trigonal Ti3Nb3Al2C4 (P3m1), nitrogen-for-carbon substitution (N_C) (site 2 of 4), dopant: N, 25%; TPSS; density of states within about 0.4 eV of the Fermi level 0.291 states/eV per atom
C15 NbCr2 (Fd-3m), neutral Cr vacancy, 24-atom cell; LDA (remark: doubtful); density of states within about 0.4 eV of the Fermi level 1.089 states/eV per atom
hexagonal CaMg4Hf (P-6m2); TPSS; density of states within about 0.4 eV of the Fermi level 0.954 states/eV per atom
tetragonal CuSnO2 (P4/nmm), lithium-for-copper substitution (Li_Cu), dopant: Li, 25%; optB88-vdW; density of states within about 0.4 eV of the Fermi level 0.266 states/eV per atom